First-principles data

Within r2SCAN, a (010) slab of CuIrO₄ in No. 65 (slab: large) is found to have an adsorption energy of OH by r2SCAN of 1.66 eV, an adsorption energy of OOH by r2SCAN of 4.58 eV and an adsorption energy of OH less that of OOH by r2SCAN of -2.913 eV.
Within r2SCAN, the (010) surface of Sm2Ni2In in Cmmm is found to have an adsorption energy of OH by r2SCAN of -1.87 eV, an adsorption energy of Cl by r2SCAN of -2.78 eV and an adsorption energy of Cl less that of OH by r2SCAN of -0.911 eV.
Within r2SCAN, a (0001) slab of BiPd₂Te₂ in No. 194 is found to have an adsorption energy of OH by r2SCAN of 1.16 eV, an adsorption energy of OOH by r2SCAN of 4.55 eV and an adsorption energy of OH less that of OOH by r2SCAN of -3.389 eV.
CeMoN₂ in No. 62 was studied in r2SCAN (remark: −2.43 eV and −2.07 eV on other faces), where its adsorption energy of OH by r2SCAN equals -2.035 eV.
A (011̄8) slab of CrFeCo₄Al₂ in No. 166 was studied in r2SCAN, where its adsorption energy of OH by r2SCAN equals -1.42 eV, its adsorption energy of Cl by r2SCAN equals -1.97 eV and its adsorption energy of Cl less that of OH by r2SCAN equals -0.54 eV.
Within r2SCAN, the (121) surface of CaTcO3 in Pnma is found to have an adsorption energy of OH by r2SCAN of -1.04 eV, an adsorption energy of OOH by r2SCAN of 2.41 eV and an adsorption energy of OH less that of OOH by r2SCAN of -3.446 eV.
Within r2SCAN, a (001) slab of Ta₂Si in No. 140 (slab: large) is found to have an adsorption energy of OH by r2SCAN of -2.413 eV.
Within r2SCAN, ordered Hf₀.₅Ti₁.₅As in No. 107 (remark: −2.84 eV on another face) is found to have an adsorption energy of OH by r2SCAN of -2.249 eV.